Compound  Symmetry  System  Functional  Remark  Result
Ag2Ga  P-62m  -  HSE12s  -  mean density of states in a window of roughly ±0.4 eV centred on E_F 0.286 states/eV per atom
Mg6Cd15SbTe20  Cm, monoclinic  -  HSE06 hybrid DFT  doubtful  calculated largest gap near E_F 1.473 eV; max. atomic spin moment m_s 0.000 μB
Sc2GaAl2N5  F222  -  revM06  -  calculated band gap E_g 4.94 eV
Mn3Ir4Ga  Pmmm  neutral Ga vacancy, 32-atom cell, from the pure elements  DFT (PBEsol)  doubtful  defect formation energy 3.19 eV
HfMn3Pt12  P4/mmm  neutral Mn-on-Pt antisite (site 4 of 5), 32-atom cell  r2SCAN meta-GGA  -  average nearest-neighbor outward relaxation at the defect site 0.011 angstrom; maximum host-atom displacement Δr_max 0.105 angstrom
NiAgAl3  R3m, rhombohedral  (11-20) slab, 8.5 Å slab  r2SCAN meta-GGA  -  mean distance to the closest neighbouring atom 2.540 angstrom; slab thickness between the outermost nuclei 7.090 angstrom; minimum interatomic distance 2.264 angstrom
MoNi2Cu  P4/mmm, tetragonal  (110) slab, 5.5 Å slab  r2SCAN meta-GGA  -  work function 4.59 eV
SnF3  Fm-3m  Si substituting for Sn (site 2 of 2), 1 in 8  DFT (PBEsol)  doubtful: the cell's symmetry or starting geometry may have kept it from a lower structure  energy of substitution 1.11 eV
Ca6Pd2Ge  P-62m, hexagonal  -  HSE06 hybrid DFT  -  calculated band gap E_g 0.00 eV
TiCu3Al2  P63/mmc  (10-10) surface, 7.1 Å film  SG4  doubtful: it includes the strain energy of another functional's geometry  surface formation energy 2.09 J/m²
Ru3Rh2CoAl6  Immm  (001) surface, 18.8 Å film  HSE06 hybrid DFT  -  mean density of states in a window of roughly ±0.2 eV centred on E_F 0.229 states/eV per atom
HfCrN  P4/nmm, tetragonal  (100) slab, 9.3 Å slab  DFT-LDA  doubtful  magnetic moment per atom 0.13 μB/atom
BeHgS2  R3m, rhombohedral  -  DFT-LDA  -  effective mass of electrons 0.12 m₀
Y2RuNi  P4/mmm, tetragonal  substitutional Lu impurity at the Y site, 1 out of 16  MACE-MPA-0 (machine-learned potential)  -  energy of substitution -0.29 eV
Ge2BiSbTe6  Cm, monoclinic  -  PET-OMat-S (machine-learned potential)  -  average volume per atom 31.9 Å^3/atom
RuZn3  I4/mmm, tetragonal  (100) slab, 7.4 Å slab  r2SCAN meta-GGA  -  surface formation energy 1.83 J/m²
In5GaSe6  P3m1, trigonal  substitutional Al impurity at the In site (site 2 of 5), 1 out of 20  rVV10  -  calculated E_gap (HOMO-LUMO) 0.000 eV
Ni7Al3  C2/m  (010) surface, 7.3 Å film  optPBE-vdW  doubtful: it includes the strain energy of another functional's geometry  surface formation energy 2.16 J/m²
Ca3WN3  P6_3/m, hexagonal  (0001) slab, 5.0 Å slab  DFT-LDA  -  mean density of states in a window of roughly ±0.2 eV centred on E_F 0.648 states/eV per atom
TiNb7Al4C4  P3m1  Ge substituting for C (site 2 of 4), 25% Ge  HISS  -  mean density of states in a window of roughly ±0.4 eV centred on E_F 0.335 states/eV per atom
FeAl5  Pmma, orthorhombic  -  DFT (PBEsol)  -  bulk modulus B 104 GPa
TiFeO4  I-4m2, tetragonal  substitutional Os impurity at the Fe site, 1 out of 5  DFT (PBEsol)  doubtful  mean density of states in a window of roughly ±0.4 eV centred on E_F 0.455 states/eV per atom; spin polarisation near the Fermi level -62.46 %; total spin magnetic moment of the cell 12 μB; max. atomic spin moment m_s 2.683 μB
LaYSbTe  R3m, rhombohedral  -  r2SCAN-L  -  mean density of states in a window of roughly ±0.4 eV centred on E_F 0.473 states/eV per atom
FePd2Cu  -  (100) slab, ~8 Å slab cut parallel to {110} of the tetragonal parent structure, with Ag occupying the outermost Cu sites  r2SCAN meta-GGA  -  work function 4.58 eV